Calculated properties

| Compound | System | Method | Remark | Quadrupole coupling eQVzz/h of ⁶⁹Ga [MHz] | Net spin on the atom (in its Voronoi cell) [electrons] |
|---|---|---|---|---|---|
| wurtzite GaN | antisite N on the Ga sublattice, charge -2, spin 1, about C1 symmetry, nucleus: Ga with 4 N at 1.91 to 1.95 Å, 4.51 Å from the atom with the most spin | PBEsol on HSE06 geometries | the state is in doubt; the ground state is unsure | 8.08 | 0.004 |